Calculated properties

## Cd2GeI6 in R-3m, #166
r2SCAN+rVV10 shifted to the HSE06 gap results
ordinary refractive index at 589 nm: 2.66
refractive index along the c axis at 589 nm: 2.55

## NaSr2CmTi4O12 in P-42m, #111
r2SCAN shifted to the HSE06 gap results
ordinary refractive index at 589 nm: 2.35
refractive index along the c axis at 589 nm: 2.37

## CsTmS2 in R-3m
r2SCAN+rVV10 shifted to the HSE06 gap results
ordinary refractive index at 589 nm: 2.28
refractive index along the c axis at 589 nm: 2.23

## Pt3S8Ta2 in Pbam, #55
r2SCAN shifted to the HSE06 gap results
refractive index for 589 nm light polarised parallel to the a-axis: 3.54
b-axis refractive index at 589 nm: 3.86
refractive index along the c axis at 589 nm: 2.95

## AuInS2 in Ibam
r2SCAN+rVV10 shifted to the HSE06 gap results
refractive index for 589 nm light polarised parallel to the a-axis: 2.81
b-axis refractive index at 589 nm: 2.60
refractive index along the c axis at 589 nm: 2.77

## Ag2BiO3 in Pnn2, #34
r2SCAN shifted to the HSE06 gap results
refractive index for 589 nm light polarised parallel to the a-axis: 2.99
b-axis refractive index at 589 nm: 2.70
refractive index along the c axis at 589 nm: 3.44

## C12H12Cl2CuN4O10 in P-1, #2
r2SCAN+rVV10 shifted to the HSE06 gap results
refractive index for 589 nm light polarised at an angle of 55° to the a-axis: 1.51
refractive index n at 22° from [010] (λ = 589 nm): 1.81
refractive index (589 nm, 28° from c): 1.82

## Hf7O16Zr in I-4m2, #119
r2SCAN shifted to the HSE06 gap results
ordinary refractive index at 589 nm: 2.17
refractive index along the c axis at 589 nm: 2.08

## As3In2K3 in Cmce, #64
r2SCAN+rVV10 shifted to the HSE06 gap results
refractive index for 589 nm light polarised parallel to the a-axis: 3.60
b-axis refractive index at 589 nm: 3.30
refractive index along the c axis at 589 nm: 3.06

## Ca3UO6 (tricalcium uranate) in P2_1/c, #14
r2SCAN shifted to the HSE06 gap results
refractive index (589 nm, 15° from c): 1.95
b-axis refractive index at 589 nm: 1.96
refractive index for 589 nm light polarised at an angle of 19° to the a-axis: 1.98

## SrAl12O19 (strontium dodecaaluminate) in P6_3mc, #186
r2SCAN shifted to the HSE06 gap results
ordinary refractive index at 589 nm: 1.73
refractive index along the c axis at 589 nm: 1.72
measured: SrAl12O19 (P63/mmc): refractive index = 1.702 (at 589 nm, in the basal plane), refractive index = 1.694 (at 589 nm, along c)

## rhombohedral LaFeO3 in R-3c
r2SCAN+U shifted to the HSE06 gap results
ordinary refractive index at 589 nm: 2.35
refractive index along the c axis at 589 nm: 2.28

## Ge2Na3PaS6 in C2/m, #12
r2SCAN shifted to the HSE06 gap results
index of refraction at 589 nm for light polarized perpendicular to the ab-plane: 2.51
b-axis refractive index at 589 nm: 2.98
refractive index for 589 nm light polarised parallel to the a-axis: 2.99

## HKO6PV in Pbca, #61
r2SCAN shifted to the HSE06 gap results
refractive index for 589 nm light polarised parallel to the a-axis: 1.95
b-axis refractive index at 589 nm: 1.83
refractive index along the c axis at 589 nm: 1.76

## F6SrTe in C2/m, #12
r2SCAN shifted to the HSE06 gap results
refractive index for 589 nm light polarised at an angle of 26° to the a-axis: 1.67
b-axis refractive index at 589 nm: 1.68
refractive index (589 nm, 45° from c): 1.72

## Br9KMn3Rb2 in R-3m, #166
r2SCAN+U+rVV10 shifted to the HSE06 gap results
ordinary refractive index at 589 nm: 1.87
refractive index along the c axis at 589 nm: 1.88

## Br3CsHg in C2/c, #15
r2SCAN+rVV10 shifted to the HSE06 gap results
b-axis refractive index at 589 nm: 2.14
refractive index (589 nm, 20° from c): 2.14
refractive index for 589 nm light polarised at an angle of 54° to the a-axis: 2.19

## O6Pd3Zn in Cmmm, #65
r2SCAN shifted to the HSE06 gap results
refractive index for 589 nm light polarised parallel to the a-axis: 3.92
b-axis refractive index at 589 nm: 3.96
refractive index along the c axis at 589 nm: 3.70

## Br8H2KMo in P-1, #2
r2SCAN+U+rVV10 shifted to the HSE06 gap results
refractive index n at 38° from [010] (λ = 589 nm): 1.16
refractive index for 589 nm light polarised at an angle of 46° to the a-axis: 1.62
refractive index (589 nm, 15° from c): 2.57

## Cs4Ga2Se5 in P-1, #2
r2SCAN+rVV10 shifted to the HSE06 gap results
refractive index n at 39° from [010] (λ = 589 nm): 2.13
refractive index for 589 nm light polarised at an angle of 26° to the a-axis: 2.16
refractive index (589 nm, 36° from c): 2.25

## C14H12CuN4O4 in P2_1/c, #14
r2SCAN+rVV10 shifted to the HSE06 gap results
b-axis refractive index at 589 nm: 1.67
refractive index for 589 nm light polarised at an angle of 42° to the a-axis: 1.77
refractive index (589 nm, 24° from c): 1.92

## CuF3 (copper trifluoride) in P6_322, #182
r2SCAN shifted to the HSE06 gap results
ordinary refractive index at 589 nm: 2.15
refractive index along the c axis at 589 nm: 2.24

## C13H14O3S2 in P21
r2SCAN+rVV10 shifted to the HSE06 gap results
refractive index (589 nm, 32° from c): 1.62
b-axis refractive index at 589 nm: 1.81
refractive index for 589 nm light polarised at an angle of 23° to the a-axis: 1.89

## TlCdCrF6 in Imma
r2SCAN+U shifted to the HSE06 gap results
refractive index for 589 nm light polarised parallel to the a-axis: 1.63
b-axis refractive index at 589 nm: 1.66
refractive index along the c axis at 589 nm: 1.66